First-principles data

## TiMoCo<sub>3</sub>Pt<sub>3</sub> [P-4m2], -0.75% (001) biaxial strain
GGA-PBEsol results
ε<sub>zz</sub> (z normal to the (001) plane): 0.758 %

## Pb<sub>4</sub>SbAsBr<sub>2</sub> [I-4m2], +1.5% (001) biaxial strain
r²SCAN results
ε<sub>zz</sub> (z normal to the (001) plane): -0.732 %